Simulation summary

Task: estimate the DFT (PBEsol) result for WPtCu (space group No. 129).
Answer: C33 314.1 GPa, C44 111.4 GPa, unscreened plasma energy averaged over polarisation directions 5.207 eV, basal-plane Drude plasma energy ħω_p 5.820 eV, Drude ħω_p (c-axis component) 3.687 eV and direction-averaged resistivity scaling figure of merit (ρ<sub>0λ</sub>) 11.72 10⁻¹⁶ Ω m²

Task: estimate the DFT (PBEsol) result for HfTiZn (space group No. 129).
Answer: C33 151.3 GPa, C44 105.9 GPa, ν<sub>H</sub> 0.294, isotropic aggregate V<sub>P</sub> 4.587 km/s, transverse wave speed c<sub>T</sub> in a polycrystalline solid 2.476 km/s and Debye temperature from elastic wave velocities 317.8 K

Q: What does DFT (PBEsol) give for Sr<sub>2</sub>Ir<sub>2</sub>GaSi (space group No. 99)?
A: The C33 is 40.57 GPa, the C44 is 31.19 GPa, the unscreened plasma energy averaged over polarisation directions is 3.307 eV, the basal-plane Drude plasma energy ħω_p is 3.176 eV, the Drude ħω_p (c-axis component) is 3.555 eV and the direction-averaged resistivity scaling figure of merit (ρ<sub>0λ</sub>) is 20.67 10⁻¹⁶ Ω m².

Q: What does DFT (PBEsol) give for Nb<sub>5</sub>Ru (space group No. 123)?
A: The C33 is 325.9 GPa, the C44 is 49.99 GPa, the unscreened plasma energy averaged over polarisation directions is 6.493 eV, the basal-plane Drude plasma energy ħω_p is 7.025 eV, the Drude ħω_p (c-axis component) is 5.271 eV and the direction-averaged resistivity scaling figure of merit (ρ<sub>0λ</sub>) is 7.991 10⁻¹⁶ Ω m².